- SiCl4 on α-cristobalite SiO2 (101) with 4.9 CH3 groups bonded to Si per square nanometre, coverage 0.61 per nm², intact: HSE06-D3//r²SCAN+rVV10 (remark: not checked against measurements) adsorption energy (negative if bound) -0.37 eV
- adsorbed SiF4 on Mo(321) with preadsorbed Si at 16.2 atoms/nm², 1.11 nm² cell: r²SCAN+rVV10//rev-vdW-DF2 (remark: the same calculation in rev-vdW-DF2 missed its lab check on clean surfaces) adsorption energy (negative if bound) -0.29 eV, change in adsorption energy from the clean surface (positive if weaker) 0.14 eV
- H2O on H-terminated Si0.5Ge0.5(100)-(2×1), with one H per dimer atom, coverage 0.82 per nm², intact: ωB97M-V//r²SCAN+rVV10 (remark: not checked against measurements; one random arrangement of the alloy) adsorption energy (negative if bound) -0.27 eV
- Si(100)-(2×1) with one H on each dimer atom and adsorbed PH3, coverage 0.85 per nm², intact: RPA+rSE@PBEsol//r²SCAN+rVV10 (remark: not checked against measurements) adsorption energy (negative if bound) -0.23 eV
- AlMe2Cl adsorbed on zinc-blende ZnS(110), with one H2S for each top Zn, a third of them split into SH and H, coverage 0.82 per nm², intact: rev-vdW-DF2//r²SCAN+rVV10 (remark: not checked against measurements; counts from the monomer, though the vapour can be largely dimers) adsorption energy (negative if bound) -1.19 eV
- N2H4 on an a-HfO2 surface with an OH density of 6.7 nm⁻², coverage 0.84 per nm², intact: RPBE-D3//r²SCAN+rVV10 (remark: not checked against measurements; one small patch, and a learned potential made the glass) adsorption energy (negative if bound) -1.25 eV
- adsorbed SiBr3I on the silicon-terminated (210) surface of TiSi (indexed with b < c < a): r²SCAN+rVV10//rev-vdW-DF2 (remark: the same calculation in rev-vdW-DF2 missed its lab check; some starts fell apart, so it may be short-lived) adsorption energy (negative if bound) -0.94 eV, formation energy (against HBr(g), SiH4(g), HI(g) and H2(g)) -3.96 eV
- NO adsorbed on TiN(111), with a full layer of O in the places of the next N, and H on one O in three, coverage 1.08 per nm², intact: RPBE (remark: not checked against measurements; an idealized termination; a bond of the surface opens) adsorption energy (negative if bound) -1.70 eV
- Ti(NMe2)4 adsorbed on bare Ir(111), coverage 0.98 per nm², intact: rev-vdW-DF2 (remark: the same calculation in r2SCAN+rVV10 missed its lab check) adsorption energy (negative if bound) -2.96 eV
- RuCp2 adsorbed on Ru(0001) precovered with 3.8 NH per nm², 1.59 nm² cell: rev-vdW-DF2 (remark: this method missed its lab check on clean surfaces) adsorption energy (negative if bound) -0.74 eV
- Pt(MeCp)Me3 adsorbed on hydroxylated hexagonal La2O3(0001), with 10.0 OH per nm², coverage 0.83 per nm², intact: ωB97M-V//r²SCAN+rVV10 (remark: not checked against measurements; one of several forms of this termination; the surface is metastable, as it has a lower form) adsorption energy (negative if bound) -0.87 eV
- NH3/Rh(211) adsorption system: r²SCAN+rVV10//rev-vdW-DF2 (remark: the same calculation in rev-vdW-DF2 missed its lab check; the slab's lower magnetic state isn't used) adsorption energy (negative if bound) -1.32 eV